PdMnSb6 (C2/m); r²SCAN+rVV10; sizes of spin moments (with spin-orbit coupling, Mn): 3.40 μB
UPbRb2Te4 (P2/m); r²SCAN+rVV10; sizes of spin moments (with spin-orbit coupling, U): 2.04 μB
CrW2Se2S4 (R3m); r²SCAN+rVV10; sizes of spin moments (with spin-orbit coupling, Cr): 2.04 μB
inverse trirutile WCr2O6 (P42/mnm); r²SCAN+U; sizes of spin moments (with spin-orbit coupling, Cr): 2.40 μB